Simulation summary

- a single Au adatom on Cu(110): r²SCAN+rVV10 shortest interatomic distance to Cu at the top of the lowest hopping barrier 2.43 angstrom, height above the topmost atom of the clean surface at the saddle point of the lowest-barrier hop 1.32 angstrom, Bader charge at the saddle point of the lowest-barrier hop -0.39 e, magnitude of the adatom's Hirshfeld spin moment at the transition state of the lowest-barrier hop 0.00 μ_B